First-principles data

[r²SCAN+rVV10] initially bare Al(111), after adsorbing 4.8 Br per nm², 0.83 nm² cell (remark: a rebuilt layer, which a real surface needn't reach; from a provisional projection): baseline mean ICOHP per surviving Al–Al back bond, prior to modification, surface Al that goes on to bond 1 added Br = -1.94 eV, ICOHP_avg,after of retained Al–Al back bonds for surface Al coordinated by 1 added Br = -1.91 eV
[r²SCAN+rVV10] AlN(10-10), with one F on each top Al and one H on each top N, after adsorbing 6.5 HF per nm², in-plane supercell area: 0.93 nm2 (remark: a rebuilt layer, which a real surface needn't reach; from a provisional projection): pre-modification ⟨ICOHP(N–Al)⟩ over unbroken backbonds of outward-displaced surface N coordinated by 2 added H = -5.49 eV, avg. intact N-Al back-bond ICOHP (after modification, lifted surface N bonded to 2 added H) = -4.03 eV
[r²SCAN+rVV10] initially pristine α-Al2O3(0001) with HF adsorbed at 0.7 nm⁻², in-plane supercell area: 1.37 nm2 (remark: from a provisional projection): average O-Al back-bond ICOHP before surface modification (bonds that stay intact, surface O that receives 1 added H) = -5.83 eV, post-modification mean ICOHP of surviving back bonds to Al at surface O bonded to 1 added H = -4.07 eV
[r²SCAN+rVV10] RuAl (110) surface, bare before adsorption, with 12.0 × 10¹⁴ F atoms/cm² adsorbed, in-plane supercell area: 1.00 nm2 (remark: a rebuilt layer, which a real surface needn't reach; from a provisional projection; r2SCAN+rVV10's magnetism here may be an artefact): average Ru-Al back-bond ICOHP before surface modification (bonds that stay intact, surface Ru that receives 1 added F) = -1.85 eV, post-modification mean ICOHP of surviving back bonds to Al at surface Ru bonded to 1 added F = -1.05 eV
[r²SCAN+rVV10] NiAl (110) surface, bare before adsorption, with 1.1 × 10¹⁴ N atoms/cm² adsorbed, in-plane supercell area: 0.92 nm2 (remark: from a provisional projection): average Ni-Al back-bond ICOHP before surface modification (bonds that stay intact, surface Ni that receives 1 added N) = -1.56 eV, post-modification mean ICOHP of surviving back bonds to Al at surface Ni bonded to 1 added N = -1.28 eV